1. non-crystalline In-Zn oxide of metal composition In:Zn = 5:1, O atom (of those within 4 Å) whose 1s level changes most at an O vacancy (charge +2): LAK with a full core hole on r²SCAN geometries (remark: such values missed their lab check; a learned potential made the glass; some sites aren't minima in HSE06; some sites include a lasting rearrangement of the glass) centre of gravity of the oxygen K-edge absorption spectrum in the range 528–548 eV (broadened by 1 eV, calibrated to the experimental ZnO peak), mean for the 4 sites with 2 In and 1 Zn nearest neighbours 538.45 eV, normalized first moment of the O K-edge absorption spectrum over 528–548 eV (1 eV broadening, calibrated to the measured ZnO peak, 7-site average for O bound to 3 In) 538.09 eV, centre of gravity of the oxygen K-edge absorption spectrum in the range 528–548 eV (broadened by 1 eV, calibrated to the experimental ZnO peak), mean for the 8 sites with 3 In and 1 Zn nearest neighbours 538.11 eV, normalized first moment of the O K-edge absorption spectrum over 528–548 eV (1 eV broadening, calibrated to the measured ZnO peak, 13-site average for O bound to 4 In) 538.09 eV, average defect-induced shift in the oxygen K-edge absorption onset over 34 sites, each referenced to the same atom without the defect -0.27 eV, ΔE_onset (O K-edge XAS, same atom with defect minus without, min over 34 sites) -1.29 eV